First-principles data

According to PBEsol, Al4GaN5 (R3m) has a bulk modulus of 199 GPa.

At the r2SCAN+D3(BJ) level, TiBr2Cl (P1) shows a volume of 26 Å³ per atom.

At the MACE-MPA-0 (machine-learned potential) level, PdIrSc2 (P4/mmm) shows an elastic constant C44 of 58.51 GPa, a Poisson's ratio (Hill average) of 0.344, a longitudinal speed of sound in a polycrystal of 4.552 km/s, a transverse speed of sound in a polycrystal of 2.223 km/s and an elastic Debye temperature of 286.6 K.

According to HSE06, Cs2AuCl (Cmcm) (-1.2% biaxial strain in the (001) plane) has a computed band gap of 1.1 eV.

According to r2SCAN+rVV10, TiMg6O8 (Fm-3m) (+0.75% [001] uniaxial strain) has an energy relative to the unstrained cell of 0.310 meV/atom and a uniaxial stress, positive in tension of 1.642 GPa.

At the OFR2 level, Lu2AsTe (R-3m) shows a density of states within about 0.2 eV of the Fermi level of 0.346 states/eV per atom and a mean Fermi velocity of 6.498 10⁵ m/s.

According to LDA, HgMgTe2 (P-4m2) has a volume of 33 Å³ per atom.

According to PET-OMAD-S (machine-learned potential), Ga2TiHfZr8 (I4/mmm) has a formation energy of -0.2 eV per atom.

According to r²SCAN, Zn3HgMgTe5 (R3m) has a hole mass (harmonic mean over directions) of 0.253 m_e.

According to LDA+U, Mo2CaO4 (I41/amd) has a magnetic moment of 0.0 μB per atom.

At the SevenNet-0 (machine-learned potential) level, HfSi4C5 (P3m1) (remark: doubtful: the cell is unstable against strain in DFT) shows an elastic constant C44 of 44.58 GPa and a Poisson's ratio (Hill average) of 0.330.

At the HSE06 level, Al5Ti3 (Pmm2) (fixed Cu3Al5 cell) shows a computed band gap of 0.0 eV.

According to HSE06, ZrGe2S5Te (Cm) (remark: doubtful: it includes the strain energy of another functional's geometry) has an energy of mixing from Ge3S5Te and Zr3S5Te in the P31m structure of 46.14 meV/atom.

According to HSE06, CuCaSiGe2 (I4mm) has a density of states within about 0.2 eV of the Fermi level of 0.185 states/eV per atom.

At the r²SCAN level, SnGa2MgN4 (I-42m) shows a lowest optical phonon at the zone centre (negative if imaginary) of 176.8 cm⁻¹, a mean lattice thermal conductivity at 300 K of 64.92 W/(m K), a lattice thermal conductivity across the c axis at 300 K of 63.21 W/(m K), a lattice thermal conductivity along the c axis at 300 K of 68.35 W/(m K) and a mean lattice thermal conductivity at 300 K with a single isotope of each element of 72.19 W/(m K).

At the HSE06 level, Ti2TaCN2 (Imm2) shows a density of states within about 0.2 eV of the Fermi level of 0.269 states/eV per atom.

At the PBEsol level, MnGaSi (I4/mmm) (-1% biaxial strain in the (001) plane) shows a lowest optical phonon at the zone centre (negative if imaginary) of 84.43 cm⁻¹.

At the MACE-MPA-0 (machine-learned potential) level, AlRu2YSi (I4mm) shows a formation energy of -0.7 eV per atom.

At the MACE-MPA-0 (machine-learned potential) level, Ag2GeTe2S (Cmc21) shows a volume of 29 Å³ per atom.

At the r²SCAN level, Hg3CdMgS5 (R3m) ((10-10) biaxial strain, ε = -1.5%) shows a volume of 25 Å³ per atom.

According to r2SCANh, InScN2 (P3m1) has a computed smallest direct gap of 2.400 eV.

According to rev-vdW-DF2, Al4PAsSb2 (P3m1) has a volume of 26 Å³ per atom.

According to r²SCAN, NbCsNa2O4 (I-42m) has a computed smallest direct gap of 4.533 eV.

According to PBEsol, Zr2CrFe3 (R-3m) (remark: not the ground state; without LO-TO splitting) has a highest zone-center phonon of 323 cm⁻¹.